Compound & Case & Theory & Remark & CTL (+5/+4) relative to the m-HfO$_{2}$ VBM [eV] \\
\hline
an O vacancy with added N near the interface of monoclinic HfO2(001) on amorphous SiO2 & 0.8 Å into the monoclinic HfO2 from interface 2 & DFT-HSE06 & one site in one model; the passivant doesn't stay bonded at the defect; includes a wider rearrangement of the stack; this method missed its lab check & 0.65 \\